DFT results

We ran HSE06 (partly with r2SCAN force constants) + T-matrix on Pᵢ in cubic boron nitride (in the q = +1 charge state) (remark: not checked against measurements; the defect's scattering is probably a little low; a weak resonance can come from the cell's size) and found that its resonant phonon-scattering frequency is 5.7 THz.

When La on Si's site in 3C-SiC [F-43m] (charge -1) is calculated with HSE06 (partly with r2SCAN force constants) + T-matrix (remark: not checked against measurements; the defect's scattering is probably a little low; a weak resonance can come from the cell's size; from a small supercell, whose images affect the defect strongly), the resonant phonon-scattering frequency is 3.2 THz.

When interstitial Zn in alpha-Al2O3 [R-3c] (charge +2) is calculated with HSE06 (partly with r2SCAN force constants) + T-matrix (remark: not checked against measurements; the defect's scattering is probably a little low; a weak resonance can come from the cell's size), the resonant phonon-scattering frequency is 4.4 THz.

When As_Zn in B4 zinc(II) oxide (in the q = +1 charge state) is calculated with PBEsol (partly with r2SCAN force constants) + T-matrix (remark: not checked against measurements; the defect's scattering is probably a little low; a weak resonance can come from the cell's size; rough, as an atom is too loosely held to be harmonic; rough, as it relaxed to another structure than r2SCAN's; that move may be an artifact of one k-point), the resonant phonon-scattering frequency is 0.79 THz.